Computed values

With r²SCAN, we obtain for Si on Hf's site next to a vacancy of O in monoclinic HfO2 (P21/c) (charge +2, at a 3-fold site of O and a 4-fold site of O, C1 symmetry, atom: the defect's Si, with 4 O as neighbours) a single-atom spring constant k_max along the stiffest direction with all other atoms clamped of 36.6 eV/Å², an on-site force constant along the intermediate principal axis (all other atoms fixed) of 34.2 eV/Å² and an on-site IFC (softest axis, other atoms fixed) of 30.4 eV/Å².